Computed values

With DFT (PBEsol), we obtain for InSn (No. 2) a cell volume per atom of 26 Å3/atom.
With r2SCAN-L, we obtain for Zn2CdTeO6 (No. 146) a cell volume per atom of 12 Å3/atom.
With DFT (PBEsol), we obtain for Mg2Zn3Te5 (Imm2) a cell volume per atom of 30 Å3/atom.
With mBEEF, we obtain for BeZnS2 (No. 115) ([001] axis strained uniaxially by +1.5%) a cell volume per atom of 17 Å3/atom.
With PET-MAD-S 1.6+D3(BJ) (machine-learned potential), we obtain for HgCd5S4Te2 (No. 146) a cell volume per atom of 28 Å3/atom.
Calculations on TiCuAg (P63/mmc) with EAM (force field) yield a cell volume per atom of 16 Å3/atom.
Calculations on Na4AuBr2Cl (No. 10) with PET-OMAD-S (machine-learned potential) yield a cell volume per atom of 25 Å3/atom.
With AM05, we obtain for In2GaAlP4 (No. 160) a cell volume per atom of 23 Å3/atom.